First-principles data

When gaseous GeH(NH2)3 (name: triaminogermane) is calculated with ωB97M-V//ωB97X-D3(BJ), the N 2p character of the orbital vacated on vertical ionization is 98 % and the RMS radius of the orbital vacated by vertical ionization is 1.9 Å.
We ran ωB97M-V//ωB97X-D3(BJ) on gaseous HfF3(NH2) (name: amidotrifluorohafnium) and found that its N 2p character of the orbital vacated on vertical ionization is 87 %, its Hf 5d character of the orbital vacated on vertical ionization is 8 % and its RMS radius of the orbital vacated by vertical ionization is 1.2 Å.
We ran ωB97M-V//ωB97X-D3(BJ) on gaseous HfF4(NHMe2) (name: (dimethylamine)tetrafluorohafnium) and found that its N 2p character of the orbital vacated on vertical ionization is 56 %, its H 1s character of the orbital vacated on vertical ionization is 18 %, its C 2p character of the orbital vacated on vertical ionization is 10 %, its F 2p character of the orbital vacated on vertical ionization is 8 % and its RMS radius of the orbital vacated by vertical ionization is 1.8 Å.
When gaseous SeH(NMe2) (name: (dimethylamido)hydridoselenium) is calculated with ωB97M-V//ωB97X-D3(BJ), the N 2p character of the orbital vacated on vertical ionization is 68 %, the H 1s character of the orbital vacated on vertical ionization is 22 % and the RMS radius of the orbital vacated by vertical ionization is 1.5 Å.
We ran ωB97M-V//ωB97X-D3(BJ) on gaseous guan (name: the neutral radical of the N,N'-diisopropyl-2-dimethylamidoguanidinato ligand) and found that its N 2p character of the orbital vacated on vertical ionization is 72 %, its H 1s character of the orbital vacated on vertical ionization is 13 %, its C 2p character of the orbital vacated on vertical ionization is 10 % and its RMS radius of the orbital vacated by vertical ionization is 1.8 Å.
When gaseous Cu(NEtMe) (name: (ethylmethylamido)copper) is calculated with ωB97M-V//ωB97X-D3(BJ), the N 2p character of the orbital vacated on vertical ionization is 69 %, the H 1s character of the orbital vacated on vertical ionization is 16 %, the Cu 3d character of the orbital vacated on vertical ionization is 5 % and the RMS radius of the orbital vacated by vertical ionization is 1.6 Å.
We ran ωB97M-V//ωB97X-D3(BJ) on gaseous InCl2(NiPr2) (name: dichloro(diisopropylamido)indium) and found that its N 2p character of the orbital vacated on vertical ionization is 72 %, its C 2p character of the orbital vacated on vertical ionization is 12 %, its H 1s character of the orbital vacated on vertical ionization is 4 % and its RMS radius of the orbital vacated by vertical ionization is 1.6 Å.
When gaseous Si(NMe2)3(OiPr) (name: tris(dimethylamino)(isopropoxy)silane) is calculated with ωB97M-V//ωB97X-D3(BJ), the N 2p character of the orbital vacated on vertical ionization is 74 %, the H 1s character of the orbital vacated on vertical ionization is 17 % and the RMS radius of the orbital vacated by vertical ionization is 2.2 Å.
We ran ωB97M-V//ωB97X-D3(BJ) on gaseous Zn(NCO)2 (name: bis(isocyanato)zinc) and found that its N 2p character of the orbital vacated on vertical ionization is 58 %, its O 2p character of the orbital vacated on vertical ionization is 35 % and its RMS radius of the orbital vacated by vertical ionization is 2.9 Å.
When gaseous SiCl3(NEt2) (name: trichloro(diethylamino)silane) is calculated with ωB97M-V//ωB97X-D3(BJ), the N 2p character of the orbital vacated on vertical ionization is 67 %, the C 2p character of the orbital vacated on vertical ionization is 13 %, the Cl 3p character of the orbital vacated on vertical ionization is 7 %, the H 1s character of the orbital vacated on vertical ionization is 7 % and the RMS radius of the orbital vacated by vertical ionization is 1.7 Å.
When gaseous NMe3 (name: trimethylamine) is calculated with ωB97M-V//ωB97X-D3(BJ), the N 2p character of the orbital vacated on vertical ionization is 67 %, the H 1s character of the orbital vacated on vertical ionization is 23 %, the C 2p character of the orbital vacated on vertical ionization is 4 %, the N 2s character of the orbital vacated on vertical ionization is 4 % and the RMS radius of the orbital vacated by vertical ionization is 1.5 Å.
When gaseous ZrCl4(NMe3) (name: tetrachloro(trimethylamine)zirconium) is calculated with ωB97M-V//ωB97X-D3(BJ), the N 2p character of the orbital vacated on vertical ionization is 49 %, the Cl 3p character of the orbital vacated on vertical ionization is 22 %, the H 1s character of the orbital vacated on vertical ionization is 16 %, the C 2p character of the orbital vacated on vertical ionization is 7 % and the RMS radius of the orbital vacated by vertical ionization is 2.3 Å.
We ran ωB97M-V//ωB97X-D3(BJ) on gaseous GaCl2(NH2) (name: amidodichlorogallium) and found that its N 2p character of the orbital vacated on vertical ionization is 88 %, its Cl 3p character of the orbital vacated on vertical ionization is 7 % and its RMS radius of the orbital vacated by vertical ionization is 1.4 Å.
When gaseous Sn(NH2)4 (name: tetraamidotin) is calculated with ωB97M-V//ωB97X-D3(BJ), the N 2p character of the orbital vacated on vertical ionization is 98 % and the RMS radius of the orbital vacated by vertical ionization is 2.1 Å.
We ran ωB97M-V//ωB97X-D3(BJ) on gaseous Zn(NEtMe) (name: (ethylmethylamido)zinc) and found that its N 2p character of the orbital vacated on vertical ionization is 76 %, its H 1s character of the orbital vacated on vertical ionization is 18 % and its RMS radius of the orbital vacated by vertical ionization is 1.5 Å.
We ran ωB97M-V//ωB97X-D3(BJ) on gaseous ZnEt(NHMe) (name: ethyl(methylamido)zinc) and found that its N 2p character of the orbital vacated on vertical ionization is 83 %, its H 1s character of the orbital vacated on vertical ionization is 10 % and its RMS radius of the orbital vacated by vertical ionization is 1.4 Å.